Compound, System, Functional, Remark, Result
gaseous AsOBr, name: bromooxoarsenic, ωB97M-V//ωB97X-D3(BJ), -, energy change of the cation on relaxation from the neutral geometry -0.18 eV; ΔE for anion relaxation from the neutral equilibrium structure -0.27 eV
gaseous MoS3, name: molybdenum trisulfide, ωB97M-V//ωB97X-D3(BJ), spin-contaminated, energy change of the cation on relaxation from the neutral geometry (with rearrangement) -0.59 eV
gaseous BMe2(O2CH), name: (formato)dimethylborane, ωB97M-V//ωB97X-D3(BJ), -, energy change of the cation on relaxation from the neutral geometry -1.13 eV
gaseous GaMe3(NHMe2), name: (dimethylamine)trimethylgallium, ωB97M-V//ωB97X-D3(BJ), -, energy change of the cation on relaxation from the neutral geometry -1.05 eV